DFT results

According to SCAN, monoclinic Co1 Pd2 Se4 [C2/m, no. 12] (remark: doubtful: it includes the strain energy of another functional's geometry) has a formation energy of -0.27 eV atom⁻¹.

At the SevenNet-l3i5 (machine-learned potential) level, trigonal Cu2 Ni1 P3 V18 [P3, no. 143] (remark: doubtful: it includes the strain energy of another functional's geometry) shows a formation energy of -0.33 eV atom⁻¹.

According to PBEsol, tetragonal Ge2 Mn1 Ni1 Y1 [I-4m2, no. 119] has a formation energy of -0.60 eV atom⁻¹.

According to HSE06, triclinic Cd1 Ge2 O5 [P-1, no. 2] has a formation energy of -1.57 eV atom⁻¹.